Calculated properties

| formula | space group | case | functional | remark | defect formation energy [eV] |
|---|---|---|---|---|---|
| ZrGe<sub>2</sub>Si<sub>3</sub>N<sub>8</sub> | Imm2, no. 44 | neutral missing Ge atom (v<sub>Ge</sub>), 28-atom supercell, referenced to the pure elements | PBEsol | doubtful | 7.04 |
| BaPt<sub>4</sub>In<sub>6</sub> | P-6m2, no. 187 | neutral missing In atom (v<sub>In</sub>) (11-fold site), 33-atom supercell, referenced to the pure elements | SOGGA | doubtful: it includes the strain energy of another functional's geometry | 2.29 |
| VPtGa | I4mm, no. 107 | neutral missing Ga atom (Va<sub>Ga</sub>), 27-atom supercell, referenced to the pure elements | PBEsol | - | 1.48 |
| MnCo<sub>2</sub>Ga<sub>4</sub> | P4/mmm, no. 123 | neutral missing Mn atom (v<sub>Mn</sub>), 28-atom supercell, referenced to the pure elements | SevenNet-l3i5 (machine-learned potential) | - | 0.01 |
| MgNi6Ga8 | R-3 | neutral Ni interstitial, 30-atom cell, from the pure elements | HSE06 | doubtful: it includes the strain energy of another functional's geometry | -0.34 |
| Ba<sub>2</sub>SrPbSe<sub>4</sub> | P2/m, no. 10 | neutral missing Se atom (v<sub>Se</sub>) (next to 3 Ba, 1 Pb and 2 Sr), 32-atom supercell, referenced to the pure elements | r²SCAN | - | 4.48 |
| CaMg2La | Fm-3m | neutral Mg vacancy, 32-atom cell, from the pure elements | r²SCAN | - | 1.12 |
| PbSnTe<sub>2</sub> | Pmma, no. 51 | neutral Pb on the Te site (Pb<sub>Te</sub>) (next to 4 Pb and 2 Sn), 32-atom supercell, referenced to the pure elements | PBEsol | - | 1.52 |
| Cs2PtSSe | Imm2 | neutral Pt vacancy, 35-atom cell, from the pure elements | r²SCAN+D3(BJ) | doubtful: it includes the strain energy of another functional's geometry | 2.56 |
| Co<sub>2</sub>Pt | Pnma, no. 62 | neutral missing Pt atom (v<sub>Pt</sub>), 24-site supercell, μ_Co at the Co-rich limit | r²SCAN | - | 1.68 |
| Hf<sub>5</sub>Te<sub>8</sub> | C2/m, no. 12 | neutral B interstitial (B<sub>i</sub>), 26-site supercell, μ_Hf at the Hf-rich limit | r²SCAN+D3(BJ)-ATM+SOC | doubtful: it includes the strain energy of another functional's geometry | 2.25 |
| CaCu<sub>2</sub>Al<sub>2</sub> | I4/mmm, no. 139 | neutral missing Cu atom (v<sub>Cu</sub>) (4-fold site), 30-atom supercell, referenced to the pure elements | PBEsol | - | 0.53 |
| ZrRuAl | P31m | neutral Zr vacancy, 27-atom cell, from the pure elements | HSE06 | doubtful: it includes the strain energy of another functional's geometry | 4.08 |
| TiPd<sub>6</sub>Bi | P4/mmm, no. 123 | neutral missing Bi atom (v<sub>Bi</sub>), 32-atom supercell, referenced to the pure elements | SevenNet-0 (machine-learned potential) | - | 1.60 |
| SnZnTe<sub>2</sub> | - | neutral missing Te atom (v<sub>Te</sub>) (next to 3 Sn) in a sheet, 36-atom supercell, referenced to the pure elements | r²SCAN+SOC | doubtful: it includes the strain energy of another functional's geometry | 2.04 |
| Ti<sub>3</sub>VTe<sub>6</sub> | R-3, no. 148 | neutral Te on the Ti site (Te<sub>Ti</sub>) (7-fold site), 30-atom supercell, referenced to the pure elements | PBEsol | - | 3.47 |